Computed values

CH3CH(CH3)OH adsorbate on Ru(0001) predosed with 0.6 p-cymene per square nanometre, 1.59 nm² cell, cymene: p-cymene by rev-vdW-DF2 => nearest surface Ru distance from adsorbate O 2.29 angstrom, longest C-C bond length in the adsorbate 1.52 angstrom, adsorbate C–O bond length 1.47 angstrom